Computed values

Compound	Space group	Theory	Bulk modulus [GPa]
Cd3HgSe2S2	Amm2	PET-OMat-S (machine-learned potential)	48